Crystal; Case; Method; Remark; log10 of the upper limit to the high-pressure-limit rate constant (s⁻¹) at 200 °C; log10 of the upper limit to the high-pressure-limit rate constant (s⁻¹) at 300 °C; log10 of the upper limit to the high-pressure-limit rate constant (s⁻¹) at 400 °C
gas-phase reaction Hf(OMe)3(OtBu) → Hf(OMe)3 + OtBu; -; a collision-limit estimate on CCSD(T)//PBE0-D3(BJ); not checked against measurements; -35.0; -25.1; -18.1
gas-phase reaction PI → P + I; -; a collision-limit estimate on ωB97M-V//PBE0-D3(BJ); not checked against measurements; -8.1; -4.2; -1.4
gas-phase reaction Ti(OMe)3(OtBu) → Ti(OMe)2(OtBu) + OMe; -; a collision-limit estimate on PBE0-D3(BJ); not checked against measurements; -21.5; -14.2; -9.2
gas-phase reaction SiH3(NCO) → SiH3 + NCO; -; a collision-limit estimate on PBE0-D3(BJ); not checked against measurements; -34.4; -25.3; -18.8
gas-phase reaction Zr(NMe2)3(OEt) → Zr(NMe2)3 + OEt; -; a collision-limit estimate on r2SCAN-D4//PBE0-D3(BJ); not checked against measurements; -31.3; -22.5; -16.3
the gas-phase reaction AlMe2(iPr-amd) → AlMe2 + iPr-amd; iPr-amd: N,N'-diisopropylacetamidinato; a collision-limit estimate on r2SCAN-D4//PBE0-D3(BJ); not checked against measurements; -33.1; -23.7; -17.2
the gas-phase reaction Ir(C5Me5)(C2H4)2 → Ir(C2H4)2 + C5Me5; -; a collision-limit estimate on PBE0-D3(BJ); not checked against measurements; -17.7; -10.9; -6.2
gas-phase reaction [GaFCl2]2 → 2 GaFCl2; -; a collision-limit estimate on PBE0-D3(BJ); not checked against measurements; 3.0; 5.9; 8.0